formula	system	theory	shortest nonbonded distance from adsorbate N to surface Ru [Å]	largest change in Si-N bond length on adsorption [Å]	largest change in Si-H bond length on adsorption [Å]
SiH2(NMe2)2 adsorbed on Ru(0001), with a full layer of H in fcc hollows	undissociated, 0.99 molecules/nm²	r2SCAN+rVV10	3.42	0.026	-0.011